First-principles data

Ti3HfC3 in Cmcm by SOGGA -> DOS near E$_{F}$ (about ±0.4 eV) 0.389 states/eV per atom
orthorhombic FeGaIn in No. 47, ferromagnetic (010) sheets with alternating magnetization by OFR2 -> DOS near E$_{F}$ (about ±0.4 eV) 0.613 states/eV per atom, maximum local spin moment 1.655 μ_B
rhombohedral C$_{4}$Ge$_{5}$Si$_{5}$ in No. 160, under 8 GPa by GFN1-xTB (tight binding) -> DOS near E$_{F}$ (about ±0.4 eV) 0.183 states/eV per atom
cubic Ag$_{3}$AsO$_{4}$ (silver(I) arsenate) in No. 218, -3% (001) biaxial strain, out-of-plane dimension fixed by WC -> DOS near E$_{F}$ (about ±0.4 eV) 0.295 states/eV per atom
orthorhombic Fe$_{2}$Mn$_{2}$Ni$_{6}$PdPt$_{5}$ in No. 42 by r²SCAN -> DOS near E$_{F}$ (about ±0.4 eV) 0.519 states/eV per atom, spin polarisation in the vicinity of the Fermi level -32.29 %, maximum local spin moment 3.965 μ_B
tetragonal NOScV in No. 123 by TPSS -> DOS near E$_{F}$ (about ±0.4 eV) 0.345 states/eV per atom, maximum local spin moment 2.132 μ_B
Pt3In2 in P63/mmc by OFR2 -> DOS near E$_{F}$ (about ±0.4 eV) 0.224 states/eV per atom
orthorhombic Al$_{2}$CoCu$_{2}$Nb in No. 51, uniaxial strain ε = -2% along [010] by r²SCAN -> DOS near E$_{F}$ (about ±0.4 eV) 0.523 states/eV per atom, ΔE vs. the undeformed cell 1.773 meV atom⁻¹, applied uniaxial stress (σ > 0 for tension) -1.921 GPa